Task: estimate the PBEsol result for PbAl2ZrO6 (R32).
Answer: density ρ 7.148 g cm⁻³, average nearest-neighbor distance 1.971 angstrom, a-axis lattice constant 5.294 angstrom, unit-cell parameter c 12.87 angstrom and average Pb-site bond length (12 nearest neighbors) 2.672 angstrom

Task: estimate the LDA result for rhombohedral MgAl2HfO6 (R32, no. 155).
Answer: harmonic mean of the directional hole effective masses 0.789 m0

Q: What does PBE give for orthorhombic FeGa2Al4 (Cmcm, no. 63)?
A: The net spin moment is 0.0 μB/atom.

Q: What does r2SCAN give for trigonal Al5InP6 (P31m, no. 157)?
A: The stiffness matrix element C13 is 42.76 GPa, the stiffness matrix element C33 is 178.6 GPa, the stiffness matrix element C44 is 38.65 GPa, the Poisson's ratio from the Hill-averaged bulk and shear moduli is 0.270, the Vickers hardness H_V from an empirical formula is 7.107 GPa and the longitudinal acoustic velocity (polycrystalline average) is 7.265 km s⁻¹.